{"compound": "hydroxylated w-ZnO(10-10), 3.0 OH_t + 3.0 OH_b + 3.0 H2O per nm²", "system": "S atom (in C2H5S; bonded to C, and to Zn of the surface; accepting 2 H bonds from O) of reacted EtSH (split into C2H5S (on Zn) and H2O (with OH from the slab, with no bond to the surface)), coverage 0.75 per nm²", "method": "HSE06 ΔSCF on r2SCAN+rVV10 geometries", "remark": "its lab check passed, but had no case like this; other products may be lower", "core-level S 2p3/2 binding energy (from the vacuum level of the adsorbate-free surface, calibrated to one measured line) [eV]": 166.23}
{"compound": "bare Si0.5Ge0.5(100), with buckled dimers (p(2×2))", "system": "S atom (bonded to H and C, and to Si of the surface) of intact adsorbed EtSH, coverage 0.82 per nm²", "method": "HSE06 ΔSCF on r2SCAN+rVV10 geometries", "remark": "its lab check passed, but had no case like this; one random arrangement of the alloy", "core-level S 2p3/2 binding energy (from the vacuum level of the adsorbate-free surface, calibrated to one measured line) [eV]": 169.16}